| Crystal | Case | Method | Remark | Result |
|---|---|---|---|---|
| corundum (Al<sub>2</sub>O<sub>3</sub>) | F<sub>O</sub>–C<sub>Al</sub> center, charge +3, C1 symmetry, local vibrational mode: the 2nd highest of 3 | r2SCAN | - | fraction of the mode's kinetic energy localized on the defect's C atom 0.75; proportion of the vibrational mode's kinetic energy carried by an O neighbour 1.30 Å away from the C of the defect (greatest share of 3 such neighbours) 0.14; fraction of the mode's kinetic energy on an O atom 1.30 Å from the defect's C (2nd largest fraction among 3 such atoms) 0.06; proportion of the vibrational mode's kinetic energy carried by an O neighbour 1.30 Å away from the C of the defect (3rd greatest share of 3 such neighbours) 0.03; tilt of the defect C atom's oscillation direction away from the c-axis 88 deg |
| InGaZnO<sub>4</sub> in a low-density amorphous state at 5.24 g/cm³ | H atom (neighbours Zn at 1.65 Å (which has 3 O), Ga at 1.96 Å (3 O); nearest O at 2.52 and 2.55 Å) at an O vacancy with one H 2.1 Å away (charge -1; as H on metal; the missing O was bonded to 2 Ga and 1 Zn; the metals nearest to the vacant site are Ga at 1.4 Å, Ga at 1.4 Å, Zn at 1.9 Å, Ga at 3.8 Å and In at 3.8 Å) | r2SCAN | such values missed their lab check, which had only other elements; a learned potential made the glass; metals trap two of the electrons, and in HSE06 such forms are almost never as stable as charge +1 | C_Q(²H) 0.041 MHz; quadrupole asymmetry parameter η 0.57 |